{"compound": "NiSi", "space_group": "Pnma", "system": "As-O pair (As on Si's site and O off-centre on a vacant Ni site), MnP type structure, 96-site supercell, 4.28 Å apart, on lattice sites 3.93 Å apart, sharing no host neighbours, O beside 3 Si", "method": "r2SCAN", "shortest O-Si distance [Å]": 1.73, "displacement of O off the lattice site [Å]": 1.15}